{"formula": "LaY3Pd4", "sg": "Pm", "xc": "DFT-r2SCAN", "interband ε2 (0.5 eV)": 62, "interband ε2 (0.75 eV)": 46, "interband ε2 (1 eV)": 34, "interband ε2 (1.25 eV)": 24, "interband ε2 (1.5 eV)": 18, "interband ε2 (2 eV)": 16}
{"formula": "Ba2YWO6", "sg": "P42/m", "xc": "r²SCAN+U", "nearest neighbours (W–O) [Å]": 1.93, "nearest neighbours (Y–O) [Å]": 2.20, "nearest neighbours (Ba–O) [Å]": 2.88}
{"formula": "K2SnAsH", "sg": "P21/m", "xc": "DFT-HSE06", "calculated least direct gap [eV]": 1.17, "calculated band gap with spin-orbit coupling [eV]": 1.16, "calculated least direct gap with spin-orbit coupling [eV]": 1.16}
{"formula": "KSO2Br", "sg": "Pmmn", "xc": "r²SCAN+rVV10", "mean Bader basin volume (K) [Å³]": 21.0, "mean Bader basin volume (S) [Å³]": 12.7, "mean Bader basin volume (Br) [Å³]": 36.0, "mean Bader basin volume (O) [Å³]": 19.1}